[rev-vdW-DF2] transition state for diffusion of N into the Si-terminated C49-TiSi2(021) surface, axes a < c < b, the most weakly bound atom of an adsorbed layer of 9.8 N atoms/nm² (8 per cell), with the others left on the surface, between its most stable site on the surface and that up to 2.37 Å deep (remark: the real surface would probably be partly covered by its own adatoms; the layer reconstructs the surface, and other reconstructions may be lower; the highest saddle may be that of a move along the surface; rough, as the saddle is mainly a motion of other atoms): vibrational frequency of N in the fixed host (lower of two modes across the path) = 386 cm⁻¹, vibrational frequency of N in the fixed host (higher of two modes across the path) = 559 cm⁻¹